KScSe2 (space group R-3m), (11-20) facet, 3.9 Å film / r2SCAN / surface energy per unit area: 0.4 J/m^2
Ca2LaInSe2S2 (space group P2/m) / rVV10 / calculated band gap Eg: 0.0 eV
CaPb4S5 (space group Immm) / SG4 / average volume per atom: 25 Å3/atom
ZrRuIrAl (space group F-43m), (110) facet, 6.6 Å film / vdW-DF3-opt1 (remark: doubtful: it includes the strain energy of another functional's geometry) / surface energy per unit area: 2.4 J/m^2
Nb2Cr3Co (space group R-3m), neutral Nb vacancy, 24-atom cell, from the pure elements / HSE06 (remark: doubtful: it includes the strain energy of another functional's geometry) / energy of formation: 3.7 eV
YAu2Ga2 (space group Cmme), Cd substituting for Ga (4-fold site), 1 in 12 / HSE06 / substitution energy E_sub: 0.6 eV
Ag4Cu (space group Cmcm), (001) facet, 8.0 Å film / LDA (remark: doubtful: it includes the strain energy of another functional's geometry) / surface energy per unit area: 1.5 J/m^2
Y9Al3N2 (space group P-3m1), neutral aluminum-on-yttrium antisite defect (13-fold site), 28-atom cell / HSE06 / density of states within about 0.4 eV of the Fermi energy: 0.539 states/eV per atom
ZnHfN2 (space group I-42d), (110) facet, 5.0 Å film / HSE06 / EA: 2.3 eV
PdPtNi2Ge2 (space group P4mm), gold-on-palladium substitution, 1 in 4 / PBEsol / density of states within about 0.4 eV of the Fermi energy: 0.296 states/eV per atom
hafnium(IV) sulfide (space group Fd-3m) / SG4 / arithmetic mean of the Voigt and Reuss shear moduli: 31.69 GPa / VRH Young's modulus: 77.11 GPa / C11: 75.68 GPa / C12: 30.19 GPa / C44: 39.57 GPa / Poisson's ratio (Voigt–Reuss–Hill average): 0.217
Mn2Pd5Cu (space group I4/mmm), nickel-on-copper substitution, 1 in 4 / HISS / density of states within about 0.4 eV of the Fermi energy: 0.296 states/eV per atom / spin polarization around the Fermi energy: -17.78 % / total magnetic moment per cell: 40.37 μ_B / largest on-site spin moment: 4.564 μ_B
Ca2Cu4Zn3Al (space group P-4m2), neutral calcium-site vacancy, 30-atom cell / r2SCAN / average outward breathing displacement of the defect's nearest neighbours: -0.021 Å / maximum host-atom displacement: 0.170 Å
LaPdAuIn (space group R3m), cadmium-on-gold substitution, 1 in 8 / HSE06 / density of states within about 0.4 eV of the Fermi energy: 0.465 states/eV per atom
Ca6YSe8 (space group I4/mmm), cadmium-on-calcium substitution, 1 in 12 / r2SCAN / substitution energy E_sub: 3.5 eV
InHf3Zr2N4 (space group Cm) / BEEF-vdW / ΔEf: -0.8 eV atom⁻¹
CsNaCd2Sb2 (space group P-3m1), (11-20) surface, 4.8 Å film / r2SCAN / surface energy per unit area: 0.3 J/m^2
Sc2Zr2Ag (space group I4/mmm) / MS-B86bl / density of states within about 0.4 eV of the Fermi energy: 1.199 states/eV per atom
Ir2PdSn4 (space group R-3m), cadmium-on-tin substitution (6-fold site), 1 in 16 / optB88-vdW (remark: doubtful: it includes the strain energy of another functional's geometry) / substitution energy E_sub: 0.4 eV
calcium magnesium dioxide, (010) thin film, about 9 Å thick, with Zn for the outermost Mg / HSE06 / E_vac − E_VBM: 5.0 eV
K2As3 (space group Fmmm), neutral As vacancy (site 1 of 2), 30-atom cell / r2SCAN / average outward breathing displacement of the defect's nearest neighbours: -0.888 Å / maximum host-atom displacement: 0.914 Å
AuBi2Sb (space group R-3m), (10-10) surface, 5.0 Å film / HSE06 / density of states within about 0.2 eV of the Fermi energy: 0.173 states/eV per atom
AgCdGaSe3 (space group Cc) / PET-OMat-S (machine-learned potential) / ΔEf: -0.5 eV atom⁻¹
Cd8S2Se5Te (space group Cm), neutral selenium-site vacancy (site 2 of 5), 32-atom cell / PBEsol / calculated widest gap in the density of states around EF: 0.630 eV / calculated energy gap between occupied and unoccupied states: 0.630 eV